Task: estimate the RPBE + transition-state theory with r2SCAN vibrations result for hexagonal NbSi2 [P6_222] (0.2 at.% excess Si) (remark: the same calculation in r2SCAN missed its lab check on diffusion in compounds; a lower path may exist).
Answer: Ea(Nb, ⊥ c, 300 °C) for net transport, non-tracer 4.13 eV, base-10 logarithm of the in-plane (basal) diffusion coefficient of Nb for net transport rather than tracer motion, in cm²/s, at 100 °C -59.4, base-10 logarithm of the in-plane (basal) diffusion coefficient of Nb for net transport rather than tracer motion, in cm²/s, at 300 °C -39.7 and base-10 logarithm of the in-plane (basal) diffusion coefficient of Nb for net transport rather than tracer motion, in cm²/s, at 400 °C -34.3